formula, space group, case, functional, remark, mean electron mass [m_e], experiment
BaSrCdO3, Imm2, -, PBEsol, -, 0.38, -
ordered Al0.5Ga0.5P, "P3m1, No. 156", -, MS2, -, 0.29, -
ordered AlP0.5As0.5, "R3m, No. 160", -, PBEsol, -, 0.32, -
Mg2InGaO5, P63/mmc, -, PBE, -, 0.26, -
cubic PbZrO3, -, -, PBE+U, -, 0.27, -
ordered Sn0.1Si0.4Ge0.5, "I-4, No. 82", "+2% strain along [100], no Poisson relaxation", GLLB-SC, -, 0.28, -
Fe2Si3, "P-4c2, No. 116", "+1.5% strain along [100], no Poisson relaxation", PBEsol, doubtful: the gap is so narrow that the bands may be inverted, 2.10, -
CuBiC2O6, "R-3, No. 148", -, PBE+U+D3, doubtful, 1.61, -
MgVAsO6, Cm, +1.5% uniaxial strain along [001], r2SCAN, doubtful, 2.90, -
Ge3Hf3N8, P-6, -1% biaxial strain in the (0001) plane, TPSS, -, 0.31, -
Sn7MgO8, "R3m, No. 160", -, vdW-DF-C09, -, 0.89, -
GaAl2BN4, "Pmm2, No. 25", -, vdW-DF-C09, -, 0.33, -
SnCdO2, "P4mm, No. 99", -, PBE+D3(BJ), -, 0.37, -
La2ScInO6, "Fm-3m, No. 225", -, PBEsol, -, 0.70, -
rutile SnO2, -, -, PBE, -, 0.16, electron mass 0.3 m_e (density-of-states)
wurtzite MgTe, -, (0001) in-plane biaxial strain of -0.5%, revPBE, -, 0.19, -
Rb5NaSe3, P-62m, -, PBE, -, 0.27, -
BaCaHf2O6, P4/mmm, -, LAK, -, 0.51, -
ScPb2NbO6, "Pmm2, No. 25", -1.6% [010] uniaxial strain, r2SCAN, doubtful, 0.94, -
ordered Ge0.25Si0.75, "Cm, No. 8", +1% [100] uniaxial strain, LDA, -, 0.27, -
SrCaAsI, "Pmm2, No. 25", (001) in-plane biaxial strain of +0.5%, LAK, -, 0.32, -
ZrSiC2, "P63mc, No. 186", -, rVV10, -, 0.24, -
ordered Hf0.25Zr0.75O2, "Cmmm, No. 65", -, PBEsol, -, 0.78, -
Zn2HfGeO6, "R3, No. 146", -, optB86b-vdW, -, 0.30, -